Simulation summary

When iron in an interstitial position (Fe_i) in 4H-carborundum (4H polytype, neutral, 2 unpaired electrons, 1e20 defects/cm³) is calculated with HSE06 (partly with r2SCAN force constants) + T-matrix and Boltzmann transport (remark: the same calculation in r2SCAN missed its lab check; leaves out scattering by the defect's spin or reorientation; from a small supercell, whose images affect the defect strongly), the mean phonon-defect scattering rate from the force-constant change alone (2 THz) is 0.32 ns⁻¹, the mean phonon-defect scattering rate from the force-constant change alone (3 THz) is 2.4 ns⁻¹, the mean phonon-defect scattering rate from the force-constant change alone (4 THz) is 18 ns⁻¹, the mean phonon-defect scattering rate from the force-constant change alone (6 THz) is 88 ns⁻¹, the mean phonon-defect scattering rate from the force-constant change alone (8 THz) is 130 ns⁻¹ and the mean phonon-defect scattering rate from the force-constant change alone (12 THz) is 130 ns⁻¹.